First-principles data

When a boron–calcium defect pair (B_Ga–Ca_Ga) in gallium nitride (charge -1, Cs symmetry, local vibrational mode: the 2nd highest of 8 found about its light atoms) is calculated with DFT (r2SCAN) (remark: the structure may be metastable in r2SCAN), the proportion of the vibrational mode's kinetic energy localised on the boron of the defect is 0.65, the KE(N)/KE(mode) for N at 1.56 Å from defect B (higher ratio of 2 such atoms) is 0.11, the fractional contribution to the mode's kinetic energy from the smaller contributor of 2 nitrogen atoms 1.56 Å from the defect's boron is 0.11, the normalized kinetic energy distribution (KED) weight in the mode for a neighboring N atom 1.46 Å away from the defect's B is 0.06 and the vibration angle of the defect's B atom with respect to the c-axis is 90 degrees.